Calculated properties

According to r2SCAN, monoclinic Mg3In2Ga2 intermetallic (space group C2/m) has a plasma frequency ωp of 6.66 eV, an rms electron group velocity at EF of 10.1 ×10⁵ m/s, a resistivity–mean free path product (ρλ) of 12.0 ×10⁻¹⁶ Ω m², a ħω_p,min of 4.99 eV, a maximum plasma frequency of 7.40 eV and a best-axis ρλ of 9.82 ×10⁻¹⁶ Ω m².

According to r2SCAN, orthorhombic Cu7Zn2Ga2 intermetallic (space group Imm2) has a plasma frequency ωp of 6.87 eV, an rms electron group velocity at EF of 9.39 ×10⁵ m/s, a resistivity–mean free path product (ρλ) of 10.4 ×10⁻¹⁶ Ω m², a ħω_p,min of 5.71 eV, a maximum plasma frequency of 7.83 eV and a best-axis ρλ of 8.47 ×10⁻¹⁶ Ω m².

At the r2SCAN level, orthorhombic CaW2B6 (calcium tungsten boride) (space group Immm) shows a plasma frequency ωp of 4.60 eV, an rms electron group velocity at EF of 5.41 ×10⁵ m/s, a resistivity–mean free path product (ρλ) of 13.4 ×10⁻¹⁶ Ω m², a ħω_p,min of 4.11 eV, a maximum plasma frequency of 5.15 eV and a best-axis ρλ of 10.6 ×10⁻¹⁶ Ω m².

At the r2SCAN+rVV10 level, Ca3Pt (space group Cmcm) shows a plasma frequency ωp of 2.60 eV, an rms electron group velocity at EF of 4.23 ×10⁵ m/s, a resistivity–mean free path product (ρλ) of 33.7 ×10⁻¹⁶ Ω m², a ħω_p,min of 2.07 eV, a maximum plasma frequency of 3.18 eV and a best-axis ρλ of 25.5 ×10⁻¹⁶ Ω m².

According to r2SCAN, Sc4Pd9Al24 (space group P-1) has a plasma frequency ωp of 3.17 eV, an rms electron group velocity at EF of 5.41 ×10⁵ m/s, a resistivity–mean free path product (ρλ) of 28.6 ×10⁻¹⁶ Ω m², a ħω_p,min of 2.22 eV, a maximum plasma frequency of 3.61 eV and a best-axis ρλ of 23.1 ×10⁻¹⁶ Ω m².

At the r2SCAN level, orthorhombic CrMnAs2 (chromium manganese arsenide) (space group Pmma) shows a plasma frequency ωp of 3.82 eV, an rms electron group velocity at EF of 5.23 ×10⁵ m/s, a resistivity–mean free path product (ρλ) of 18.9 ×10⁻¹⁶ Ω m², a ħω_p,min of 3.33 eV, a maximum plasma frequency of 4.08 eV and a best-axis ρλ of 16.6 ×10⁻¹⁶ Ω m².

According to r2SCAN, monoclinic Mg16AuZn12 intermetallic (space group Cm) has a plasma frequency ωp of 4.15 eV, an rms electron group velocity at EF of 6.16 ×10⁵ m/s, a resistivity–mean free path product (ρλ) of 19.3 ×10⁻¹⁶ Ω m², a ħω_p,min of 3.87 eV, a maximum plasma frequency of 4.32 eV and a best-axis ρλ of 18.3 ×10⁻¹⁶ Ω m².

At the r2SCAN level, tetragonal Sr2MgAu3Ge4 (strontium magnesium gold germanide) (space group P-4m2) shows a plasma frequency ωp of 4.12 eV, an rms electron group velocity at EF of 6.27 ×10⁵ m/s, a resistivity–mean free path product (ρλ) of 20.4 ×10⁻¹⁶ Ω m², a ħω_p,min of 2.93 eV, a maximum plasma frequency of 4.61 eV and a best-axis ρλ of 16.4 ×10⁻¹⁶ Ω m².

At the r2SCAN level, orthorhombic Zr2Cr4Si5 (zirconium chromium silicide) (space group Ibam) shows a plasma frequency ωp of 1.66 eV, an rms electron group velocity at EF of 1.79 ×10⁵ m/s, a resistivity–mean free path product (ρλ) of 34.9 ×10⁻¹⁶ Ω m², a ħω_p,min of 1.08 eV, a maximum plasma frequency of 2.29 eV and a best-axis ρλ of 20.5 ×10⁻¹⁶ Ω m².

At the r2SCAN+rVV10 level, Na2Ni2NpTe4 (space group C2/m) shows a plasma frequency ωp of 1.87 eV, an rms electron group velocity at EF of 2.88 ×10⁵ m/s, a resistivity–mean free path product (ρλ) of 45.9 ×10⁻¹⁶ Ω m², a ħω_p,min of 0.76 eV, a maximum plasma frequency of 2.73 eV and a best-axis ρλ of 24.8 ×10⁻¹⁶ Ω m².

At the r2SCAN level, tetragonal Ta6NbRu intermetallic (space group I4/mmm) shows a plasma frequency ωp of 5.90 eV, an rms electron group velocity at EF of 5.14 ×10⁵ m/s, a resistivity–mean free path product (ρλ) of 7.96 ×10⁻¹⁶ Ω m², a ħω_p,min of 4.46 eV, a maximum plasma frequency of 6.50 eV and a best-axis ρλ of 6.60 ×10⁻¹⁶ Ω m².

According to r2SCAN, tetragonal Pa2NiC2 (protactinium nickel carbide) (space group I4/mmm) has a plasma frequency ωp of 3.33 eV, an rms electron group velocity at EF of 3.75 ×10⁵ m/s, a resistivity–mean free path product (ρλ) of 17.9 ×10⁻¹⁶ Ω m², a ħω_p,min of 2.09 eV, a maximum plasma frequency of 3.80 eV and a best-axis ρλ of 14.6 ×10⁻¹⁶ Ω m².